First-principles data

We ran r2SCAN+rVV10 on tris(cyclopentadienyl)lanthanum adsorbed on a full inhibitor layer of aniline (bound by aniline → C6H6N* + ½ H2; 4.5 per nm²) on bare TiN(100) (1.78 nm² cell) (remark: its electronic state is in doubt) and found that its minimum La(molecule)–H(inhibitor) distance is 2.83 angstrom, its precursor La height above the top non-hydrogen atom of the undisturbed layer is 3.2 angstrom and its sum of the Bader net atomic charges over the adsorbed molecule is 0.00 e.